Computed values

2H-WSe2 (P63/mmc) with Br on 1.56% of the Se sites (5.0×10²⁰ cm⁻³) (bulk layered crystal, periodic array of neutral dopants, at the undoped r2SCAN+rVV10 lattice, no spin-orbit coupling) was studied in LAK on r2SCAN+rVV10 geometries (remark: not checked against measurements), where its Fermi level above the conduction band edge (undoped host with as many electrons in jellium) equals 0.134 eV. atomic S on the FM Ni(100) surface (1.8 × 10¹⁴ S atoms/cm², lowest-energy position) was studied in r2SCAN+rVV10 on rescaled rev-vdW-DF2 geometries (remark: the same calculation in rev-vdW-DF2 missed its lab check on pure metals), where its adsorption energy (S taken from gaseous H2S minus H2, negative if exothermic) equals -2.93 eV. W on Hf's site in HfZrO4 in Cmmm was studied in DD-RSH-CAM (remark: spin-orbit coupling matters here, and is left out; less sure for a partly filled d or f shell; a charge may not be stable; the carriers may be the host's own), where its transition level above valence band (-1/-2) equals 6.20 eV, its transition level below conduction band (-1/-2) equals 0.32 eV, its transition level above valence band (-2/-3) equals 6.42 eV and its transition level below conduction band (-2/-3) equals 0.10 eV. the entrance-channel complex of the gas-phase HfI4 + HCOOH → Hf(HCOO)I3 + HI protolysis (spin singlet) was studied in PW6B95-D3(BJ)//ωB97X-D3(BJ) (remark: not checked against measurements), where its enthalpy at 298 K relative to the separated reactants equals -63.9 kJ/mol. Within HSE06-D3(BJ)//r2SCAN+rVV10 with a ωB97M-V cluster correction, the reaction N-H* + VCl4 → N-VCl3* + HCl (first ligand exchange) on β-Si3N4(0001) terminated with 6.0 NH2 and 6.0 NH groups per nm² (1.50 nm² supercell) (remark: r2SCAN+rVV10 missed its lab check on barriers; a lower path may exist; other bonds change too) is found to have a reverse barrier (from the adsorbed products) of 1.28 eV. a CH3Br surface species on C54-TiSi2(131) with Si and Ti in the outermost layer (axis lengths a < b < c) was studied in detailed balance with unit sticking on RPBE//rev-vdW-DF2 (remark: the same calculation in rev-vdW-DF2 missed its lab check on binding energies), where its log10 of the desorption rate constant in s⁻¹ (200 °C) equals 11.7, its log10 of the desorption rate constant in s⁻¹ (300 °C) equals 12.2 and its log10 of the desorption rate constant in s⁻¹ (400 °C) equals 12.6. Within harmonic transition-state theory on optB88-vdW//rev-vdW-DF2, the dissociation of adsorbed SiH2I2 into adsorbed SiHI2 and adsorbed H on the Si-terminated (011) surface of MnP-type RhSi (b < a < c setting) precovered with 8.8 Cl per nm² (supercell area of 1.58 nm²) (remark: the same calculation in rev-vdW-DF2 missed its lab check on clean surfaces' barriers; any barrier to entering the layer is left out; no saddle, and the path may rise further) is found to have a log10 of the reaction probability per collision from the gas (300 °C, if the layer doesn't block it) of -4.7. W on As's site in monoclinic As2Se3 in P21/c (on the 4e site with 3 Se neighbours at a mean 2.43 Å) was studied in DD-RSH-CAM, where its distance from the W atom to its nearest neighbour, Se (charge +2) equals 2.30 Å, its displacement of the W atom from the lattice site (charge +2) equals 0.84 Å, its distance from the W atom to its nearest neighbour, Se (charge +1) equals 2.34 Å, its displacement of the W atom from the lattice site (charge +1) equals 0.47 Å, its distance from the W atom to its nearest neighbour, Se (charge 0) equals 2.39 Å and its displacement of the W atom from the lattice site (charge 0) equals 0.90 Å. Within r2SCAN ΔSCF on HSE06 geometries, a Hf atom (bonded to 5 O at 1.97 to 2.11 Å; 6.0 Å from the defect's centre; 0.8 Å into the amorphous HfO2 from the interface) at interstitial H (charge +1; 1.9 Å into the amorphous Al2O3 from the interface) in a stack of amorphous HfO2 on an amorphous Al2O3 substrate (remark: atoms' shifts narrowly missed their lab check; one small model of the interface; the frozen core made Hf's shifts 21% too large in test molecules) is found to have a core-level Hf 4f binding-energy shift (relative to the same atom without the defect) of 0.13 eV. Within PBEsol ΔSCF on r2SCAN+rVV10 geometries, a C atom (bonded to 2 O and C, and to O of the surface) of intact adsorbed acetic acid on bare β-Ga2O3 (010) surface (adsorption density 0.73 nm⁻²) (remark: not checked against measurements; the surface is metastable, as it has a lower form; at best metastable, as a reacted form is lower; a bond of the surface opens) is found to have a core-level C 1s binding-energy shift (relative to C bonded to 2 O and C in gaseous AcOH) of -0.51 eV. The reaction O-SiH3* + MeOH → O-SiH2(OMe)* + H2 (co-reactant's ligand exchange; following O-H* + SiH3(NiPr2) → O-SiH3* + HNiPr2; the grafted Si is bonded to one O of the surface) on α-cristobalite SiO2(101) with a single-silanol surface concentration of 4.9 × 10¹⁴ cm⁻² (cell area 1.63 nm²) was studied in r2SCAN+rVV10, where its lower bound on the transition state's imaginary frequency equals 947 cm-1. a regular Si–O bond near the interface in a HfO2/SiO2/Si(110) stack (1.0 Å into the amorphous SiO2 from interface 1, the upper (110) face of Si against SiO2, total charge 0, reaction: among the atoms of Si-O + H2, a step that breaks H-H and forms O-H and Si-H) was studied in r2SCAN + harmonic transition-state theory (remark: one path at one site in one model; a more direct path may be much lower; may include a change elsewhere in the stack; only H's modes are counted, with one too many at the saddle; no tunnelling; not checked against measurements), where its kinetic isotope effect on the reverse rate, hydrogen over deuterium (at 125 °C) equals 1.5 and its kinetic isotope effect on the reverse rate, hydrogen over deuterium (at 400 °C) equals 1.2.